Calculated properties

DFT (PBE) gives RhCo [R-3m] a lattice constant a of 2.647 Å, a unit-cell parameter c of 12.73 Å, a D_calc of 10.44 g/cc, a mean nearest-neighbour distance of 2.615 Å and a shortest interatomic distance of 2.615 Å.
rVV10 gives a 2D sheet of hexagonal SeTeW [P63mc] (N = 2 layers) a calculated smallest direct gap of 0.741 eV.